Simulation summary

formula, system, theory, remark, result
NH3(ads) → NH2(ads) + H(ads) on Mo(110) at a Br precoverage of 3.6 nm⁻², cell cross-section 1.12 nm^2, RPBE//rev-vdW-DF2, not checked against measurements, "energy change of the surface reaction, each species adsorbed on its own -0.63 eV"
"methylated a-SiO2 representing SiOCH, with surface densities of 2.8 nm⁻² for Si-CH3 and 1.4 nm⁻² for OH", "reaction C-H* + RuO4 → C-(RuO4·H)* at a full inhibitor layer of HCOOH (bound by HCOOH + OH* → CHO2* + H2O; 1.4 per nm²), simulation cell cross-section 1.45 nm²", ωB97M-V//r²SCAN+rVV10, not checked against measurements; one patch of a glass that a learned potential made; the slab may have a lower form, energy of the adsorbed products relative to the separated reactants -2.41 eV
the reaction CH2C* → CHC* + H* on Ru(0001), -, optB88-vdW//rev-vdW-DF2, not checked against measurements, "energy change of the surface reaction, each species adsorbed on its own 0.03 eV"